Computed values

InSbSeTe$_{2}$ (No. 160), ultrathin sheet, 1-layer | PET-MAD-S 1.6+D3(BJ) (machine-learned potential) | ΔH$_{f}$: -0.3 eV/atom
BiScSe2Te (R3m) | PBE+D3(BJ) | cell volume per atom: 27 Å^3/atom
zirconium titanium nitride (ZrTi$_{2}$N$_{3}$) (No. 139), (110) surface plane, 4.4-Å-thick slab | MACE-MPA-0 (machine-learned potential) | surface formation energy: 1.4 J/m²
zirconium tantalum carbide (ZrTaC$_{2}$) (No. 166) | DFT-PBE | ΔH$_{f}$: -0.8 eV/atom
SnSi$_{6}$Ge$_{7}$ (No. 8), neutral point defect $\mathrm{Li_{i}}$, pure-element reservoirs, 42-atom supercell | DFT-PBE | formation energy E$_{f}$: 0.1 eV
La-Au compound LaAu$_{2}$ (No. 74), neutral point defect $\mathrm{V_{La}}$, La-rich environment, 24 atoms per supercell | revPBE (remark: doubtful: it includes the strain energy of another functional's geometry) | formation energy E$_{f}$: 3.5 eV
Co-Cu-Al compound CoCuAl (No. 216), (110) surface plane, 3.9-Å-thick slab | DFT-r2SCAN | density of states within about 0.2 eV of the Fermi energy: 0.579 states/eV per atom | spin polarisation of the electronic states near the Fermi level: -16.79 % | highest spin moment of any atom: 1.588 μB
Ta$_{4}$Nb$_{2}$CN$_{5}$ (No. 6), neutral point defect $\mathrm{V_{Nb}}$ (6-fold site), 24 atoms/cell | DFT-PBE | mean outward NN displacement Δr around the defect: 0.109 angstrom | maximum host-atom displacement: 0.171 angstrom
L10 AuAg (No. 123) | EAM (force field) | cell volume per atom: 17 Å^3/atom
sodium lithium selenide (NaLiSe) (No. 216), (110) surface plane, 4.6-Å-thick slab | DFT (LDA) (remark: doubtful: it includes the strain energy of another functional's geometry) | surface formation energy: 0.4 J/m²
Ta-Cu compound TaCu (No. 166), neutral point defect $\mathrm{H_{i}}$, Cu-rich environment, 32 atoms per supercell | DFT-PBEsol (remark: doubtful: it includes the strain energy of another functional's geometry) | formation energy E$_{f}$: -0.4 eV
Co$_{9}$S$_{8}$ (nonacobalt octasulfide) (No. 139) | DFT-r2SCAN | a: 6.872 angstrom | unit-cell edge length c: 9.717 angstrom
yttrium aluminum nitride (YAl$_{2}$N$_{3}$) (No. 47) | DFT-PBE | ΔH$_{f}$: -1.0 eV/atom
α-quartz germanium(IV) oxide, (0001) surface plane, 5.7-Å-thick slab | PBE0@PBE | computed smallest direct gap: 4.695 eV [measured: bulk GeO2 (hexagonal, quartz type, P3121): band gap = 6.6 eV]
ordered Sb$_{2}$Se$_{0.5}$Te$_{2.5}$ (No. 1), neutral point defect $\mathrm{V_{Te}}$ (site 5 of 5), 30 atoms/cell | DFT-PBE | mean outward NN displacement Δr around the defect: -0.097 angstrom | maximum host-atom displacement: 0.544 angstrom
lead tin telluride (PbSnTe$_{2}$) (No. 123), (110) surface plane, 19.4-Å-thick slab | RPBE | ionization potential: 4.2 eV
B19 TiPd (Pmma), (110) surface, 9.6 Å film | optB86b-vdW | work function φ: 4.3 eV
ordered Sn$_{0.25}$Si$_{0.75}$ (No. 8), point defect $\mathrm{Al_{Sn}}$ (site 1 of 3), dopant: Al, 16.7% | DFT-PBEsol | density of states within about 0.4 eV of the Fermi energy: 0.128 states/eV per atom
ordered Sn$_{0.5}$Ge$_{0.5}$Te (No. 8), (010) surface plane, 6.4-Å-thick slab | PET-OMat-S (machine-learned potential) | surface formation energy: 0.3 J/m²
yttrium scandium indium nitride (YSc$_{3}$InN$_{5}$) (No. 44) | DFT-PBEsol | lowest ω$_{opt}$(Γ) (< 0 if imaginary): 101.1 cm⁻¹
WMoSe$_{3}$Te (No. 156), neutral point defect $\mathrm{Mo_{Te}}$ (next to 3 W), pure-element reservoirs, 36-atom supercell | SCAN (remark: doubtful: it includes the strain energy of another functional's geometry) | formation energy E$_{f}$: 3.6 eV
Sb2SSeTe (P21/m), sheet, 2 layers | DFT-HSE06 | ionization potential: 5.1 eV
TaTiPN (No. 119) | SevenNet-0 (machine-learned potential) | ΔH$_{f}$: -1.0 eV/atom
GeSe (germanium(II) selenide), ultrathin sheet | DFT-PBE | a: 3.974 angstrom | unit-cell parameter b: 4.257 angstrom | avg. NN distance r$_{NN}$: 2.530 angstrom | z$_{max}$ − z$_{min}$ of the atomic positions: 2.602 angstrom | average nearest-neighbor distance around Se (CN = 3): 2.621 angstrom